Computed values

Compound  Space group  Functional  Result
Ba₅As₂O₁₂S₂  #6  r2SCAN  S–O nearest-neighbor distance 1.48 Å; As–O nearest-neighbor distance 1.69 Å; Ba–O nearest-neighbor distance 2.66 Å; Ba–S nearest-neighbor distance 3.11 Å
SnIn₅Mg₄  #123  r2SCAN  average partial charge on magnesium by Bader partitioning 1.40 e; average partial charge on indium by Bader partitioning -1.11 e; average partial charge on tin by Bader partitioning -0.06 e
Al₄Pd₂Y  #62  r2SCAN  g(E_F) 0.35 per eV per atom
MnSc6O12  R-3  r2SCAN+U  volume 10.9 A^3/atom
IrCaGe₃  #107  r2SCAN  reflectivity for light of wavelength 450 nm 47 %; reflectivity for light of wavelength 550 nm 49 %; reflectivity for light of wavelength 633 nm 62 %; reflectivity for light of wavelength 650 nm 63 %
Co₅Ca₆O₁₅  #5  r2SCAN+U  hole eff. mass (15° from ab-plane normal) 12 m₀; effective hole mass along a direction 15° from the a axis 15 m₀
ZnZr₆S₂  #58  r2SCAN  average QTAIM atomic volume of Zr 18.5 Å³; average QTAIM atomic volume of Zn 22.2 Å³; average QTAIM atomic volume of S 21.1 Å³
Sc₃Ba₄O₁₀  #139  r2SCAN  C11 204 GPa; C12 62.7 GPa; C13 68.1 GPa; C33 195 GPa; C44 33.0 GPa; C66 47.3 GPa
Nb₆TaTi₅  #65  r2SCAN  average QTAIM atomic volume of Ti 12.6 Å³; average QTAIM atomic volume of Ta 20.6 Å³; average QTAIM atomic volume of Nb 21.6 Å³
AlPt₂Mg  #225  r2SCAN  formation energy per atom -0.97 eV atom⁻¹
C₂₂H₃₀FeO₄  #2  r2SCAN+rVV10 shifted to the HSE06 gap  long-wavelength refractive index 1.64; ε_∞ 2.70; refractive index at 589 nm 1.66; birefringence Δn at long wavelengths 0.075; birefringence value (Δn) at λ = 589 nm 0.085; reciprocal dispersive power 50
Cr₆Co₂CuSe₁₂  #12  r2SCAN  average QTAIM atomic volume of Cu 11.9 Å³; average QTAIM atomic volume of Co 11.4 Å³; average QTAIM atomic volume of Cr 10.5 Å³; average QTAIM atomic volume of Se 25.3 Å³